Computed values

Calculations on TiCu2Au (F-43m) with r2SCAN yield an abs. cross section per particle volume (small sphere in water, 400–700 nm) of 15 μm²/μm³ and an abs. cross section per particle volume (small sphere in water, 700–1350 nm) of 6.2 μm²/μm³. With r2SCAN, we obtain for Eu2GeS4 (P21/m) a 5d-projected electron count per Eu site in the occupied bands of 1.3, a 4f-projected electron count per Eu site in the occupied bands of 7.0, an occupied Eu 4f band center relative to the valence band maximum of -0.21 eV, a 4s-projected electron count per Ge site in the occupied bands of 1.1, an occupied Ge 4s band center relative to the valence band maximum of -11.96 eV and a 4p-projected electron count per Ge site in the occupied bands of 2.2. With r2SCAN, we obtain for Nb2OsPtSn2 (I-42d) a theoretical smallest same-k valence-to-conduction gap with SOC of 0.81 eV. Calculations on ZrNi2B2 (Cmc21) with r2SCAN yield a Zr 4d partial density of states at the Fermi level per eV per Zr atom of 0.68, a Ni 3d partial density of states at the Fermi level per eV per Ni atom of 0.72 and a B 2p partial density of states at the Fermi level per eV per B atom of 0.32. Calculations on CaLuCuSeS2 (Cmcm) with r2SCAN yield a mean Bader charge on calcium atoms of 1.54 e, a mean Bader charge on lutetium atoms of 1.95 e, a mean Bader charge on copper atoms of 0.32 e, a mean Bader charge on selenium atoms of -1.21 e and a mean Bader charge on sulfur atoms of -1.30 e. Calculations on Li2AgPtF8 (Cmmm) with r2SCAN yield a ΔEf of -2.06 eV atom⁻¹. Calculations on CrF3 (R-3) with r²SCAN+U+rVV10 yield an effective hole mass parallel to the ab plane of 16 m₀. Calculations on Na3Sc3MoO8 (C2/m) with r²SCAN+U shifted to the HSE06 gap yield a static index of refraction (electronic only) of 1.96, a high-frequency relative permittivity of 3.85, a refractive index at a wavelength of 589 nm of 2.02, a zero-frequency electronic birefringence Δn(0) of 0.193, a birefringence (λ = 589 nm) of 0.221 and a direct absorption onset at α = 1 μm⁻¹ of 3.47 eV.